At the DFT-PBE level, an ultrathin sheet of SnSb2Te4 (+2.4% equibiaxial in-plane strain) shows an electron affinity of 4.6 eV.